First-principles data

TS1 for aqueous H2O2 oxidation of the Ga-P bond in the GaP cluster Ga(OH)2(H2O)-PH2, 4 further explicit waters, etchant at 1 mol/L, multistep oxidation; at this point: Ga-O forms and 2 H transfers | ωB97M-V/SMD//B3LYP-D4 | Ga-P Wiberg bond order (bond to the leaving group): 0.95 | intrinsic atomic orbital charge on the central Ga: 1.05 e | intrinsic atomic orbital charge on the leaving P: -0.21 e | Ga-O Wiberg bond order (forming bond): 0.30